Simulation summary

compound; case; theory; remark; result
reaction Ru(PhEt)(chd)* → Ru(chd)* + PhEt* on Ru(0001) precovered with 7.5 O per nm²; 1.59 nm² cell, PhEt: ethylbenzene, chd: 1,3-cyclohexadiene; RPBE//rev-vdW-DF2; any barrier to entering the layer is left out; energy of the transition state relative to the gas-phase reactant 1.34 eV
SiHCl3* dissociation to SiHCl2* + Cl* on the (10-12) face of Si-terminated NbSi2 carrying 7.8 CH3 per nm²; A = 1.53 nm²; optB88-vdW//rev-vdW-DF2; "the same calculation in rev-vdW-DF2 missed its lab check on clean surfaces' barriers; the barrier may be too high, as the path starts above the reactants' lowest state; the surface itself rearranges; the layer rearranges into a higher form than its reference, and a lower one may exist; may include a further rebuilding of the surface; the barrier may be too low, as DFT didn't follow the whole path"; energy of the transition state relative to the gas-phase reactant 2.09 eV
N2H4* → 2 NH2* step on Mo(110) bearing an adlayer of 7.1 CO/nm²; A = 1.12 nm²; RPBE//rev-vdW-DF2; any barrier to entering the layer is left out; energy of the transition state relative to the gas-phase reactant -0.63 eV
reaction IrCp(CO)2* → IrCp(CO)* + CO* on Ir(211) precovered with 7.7 CO per nm²; A = 1.82 nm²; optB88-vdW//rev-vdW-DF2; the same calculation in rev-vdW-DF2 missed its lab check on clean surfaces' barriers; "energy of the transition state relative to the gas-phase reactant -2.75 eV; energy of the transition state less that on the clean surface, both relative to the gas 1.92 eV"
the reaction Mo(C6H6)2* → Mo(C6H6)* + C6H6* on Si-terminated tetragonal MoSi2(112) precovered with 19.4 Mo per nm²; 1.65 nm² cell; rev-vdW-DF2; "this method missed its lab check on clean surfaces' barriers; the barrier may be far too high, as the path may not begin at the reactant's lowest pose; the surface itself rearranges; only an estimate, as no saddle converged"; energy of the transition state relative to the gas-phase reactant -4.71 eV
reaction AlH3(N(CH3)3)* → AlH2(N(CH3)3)* + H* on Al/Sc-terminated Al3Sc(111) precovered with 3.4 N(CH3)2 per nm²; A = 1.16 nm²; optB88-vdW//rev-vdW-DF2; "the same calculation in rev-vdW-DF2 missed its lab check on clean surfaces' barriers; the layer rearranges into a higher form than its reference, and a lower one may exist"; energy of the transition state relative to the gas-phase reactant -0.46 eV
the reaction SiH4* → SiH3* + H* on Si-terminated tetragonal WSi2(112) precovered with 6.4 Br per nm²; 1.24 nm² cell; optB88-vdW//rev-vdW-DF2; "the same calculation in rev-vdW-DF2 missed its lab check on clean surfaces' barriers; the layer has a lower arrangement that the search missed; the surface itself rearranges"; energy of the transition state relative to the gas-phase reactant 0.54 eV
fragmentation of surface-bound Co(CH2CHCH2)(CO)3 into Co(CH2CHCH2)(CO)2 and CO adsorbates on Si-terminated CoSi2(111) after preadsorption of 6.1 × 10¹⁴ Co atoms/cm²; A = 1.49 nm²; r2SCAN+rVV10//rev-vdW-DF2; "the same calculation in rev-vdW-DF2 missed its lab check on clean surfaces' barriers; the barrier may be far too high, as the path may not begin at the reactant's lowest pose; may include the slab's own magnetism"; energy of the transition state relative to the gas-phase reactant -2.20 eV
decomposition of adsorbed TaF5 to adsorbed TaF4 and adsorbed F on silicon-terminated TaSi2(10-12) with 15.7 preadsorbed silicon atoms per square nanometer; A = 1.53 nm²; RPBE//rev-vdW-DF2; "the layer has a lower arrangement that the search missed; the surface itself rearranges; the layer is metastable"; "energy of the transition state relative to the gas-phase reactant -0.10 eV; energy of the transition state less that on the clean surface, both relative to the gas -0.80 eV"
the reaction SiHI3* → SiI3* + H* on Si-terminated HfSi(210) (axes b < c < a); -; r2SCAN+rVV10//rev-vdW-DF2; "the same calculation in rev-vdW-DF2 missed its lab check; it probably has a faster way to split; only an estimate, as no saddle converged; further bonds break past the saddle"; energy of the transition state relative to the gas-phase reactant -1.51 eV
cleavage of one Cl atom from adsorbed SiBr2Cl2 to form SiBr2Cl* and Cl* on the Sc/Si termination of ScSi(010) (axes chosen so that c < a < b); -; RPBE//rev-vdW-DF2; "it probably has a faster way to split; only an estimate, as no saddle converged; a reactant or product has no intact minimum"; energy of the transition state relative to the gas-phase reactant -0.08 eV
Rh(CH2CHCH2)3* → Rh(CH2CHCH2)2* + CH2CHCH2* on CO-precovered Rh(211) (7.3 CO/nm²); A = 1.78 nm²; optB88-vdW//rev-vdW-DF2; "the same calculation in rev-vdW-DF2 missed its lab check on clean surfaces' barriers; any barrier to entering the layer is left out"; energy of the transition state relative to the gas-phase reactant -2.48 eV